Calculated properties

Ga$_2$AlSbAs$_2$ (I$\bar{4}$m2, No. 119) by r2SCAN -> hole mass (harmonic mean over directions) 0.137 m_e
Y2TlGaO6 (R3) by r2SCAN -> hole mass (harmonic mean over directions) 2.019 m_e
Li$_3$SrAlTe$_4$ (P$\bar{4}$3m, No. 215), ε$_{biax}$ = +2% in the (001) plane, all other strains zero by PBE -> hole mass (harmonic mean over directions) 0.847 m_e, energy relative to the unstrained cell 4.620 meV/atom, mean in-plane stress, positive in tension 1.271 GPa
Be2SbI (P3m1) by LDA -> hole mass (harmonic mean over directions) 0.376 m_e
BaPbTiO4 (I4mm) by revPBE -> hole mass (harmonic mean over directions) 0.764 m_e
ordered Al$_{0.5}$Ga$_{0.5}$P$_{0.75}$As$_{0.25}$ (Pm, No. 6), external pressure of 0.5 GPa by PBE -> hole mass (harmonic mean over directions) 0.289 m_e
NaBa$_3$BiO$_6$ (R$\bar{3}$c, No. 167), uniaxial strain ∥ [1$\bar{1}$00]: -2% by LDA (remark: doubtful) -> hole mass (harmonic mean over directions) 2.029 m_e
Cs$_2$AgGaCl$_6$ (P$\bar{3}$m1, No. 164), +2.4% strain along [0001], no Poisson relaxation by SCAN (remark: doubtful) -> hole mass (harmonic mean over directions) 4.774 m_e
Ba$_4$GaTaO$_8$ (C2/m, No. 12), +3.6% strain along [100], no Poisson relaxation by PBE (remark: doubtful) -> hole mass (harmonic mean over directions) 4.275 m_e, energy relative to the unstrained cell 8.515 meV/atom
Rb$_2$SeCl$_3$I$_3$ (R3m, No. 160) by LDA -> hole mass (harmonic mean over directions) 0.858 m_e
Ga$_6$AlP$_2$As$_5$ (R3m, No. 160), uniaxial strain ∥ [0001]: -2% by PBEsol -> hole mass (harmonic mean over directions) 0.146 m_e, energy relative to the unstrained cell 3.955 meV/atom, uniaxial stress, positive in tension -2.784 GPa
Cd$_7$S$_6$Se (R3m, No. 160) by MS2 -> hole mass (harmonic mean over directions) 0.440 m_e
Ag$_2$ThN$_2$ (P$\bar{3}$, No. 147), external pressure of 6 GPa by r2SCAN -> hole mass (harmonic mean over directions) 1.067 m_e
Mg6ZnO7 (R-3m), -2.25% biaxial strain in the (10-10) plane, other dimensions held by PBEsol -> hole mass (harmonic mean over directions) 1.633 m_e, energy relative to the unstrained cell 13.50 meV/atom, mean in-plane stress, positive in tension -10.40 GPa
Ge2ZrSnO6 (R3m), -1% biaxial strain in the (10-10) plane by PBEsol (remark: doubtful) -> hole mass (harmonic mean over directions) 1.982 m_e
HfSn$_3$Se$_6$S$_2$, two-dimensional crystal, biaxially strained in plane by -0.75% by r2SCAN (remark: doubtful) -> hole mass (harmonic mean over directions) 0.579 m_e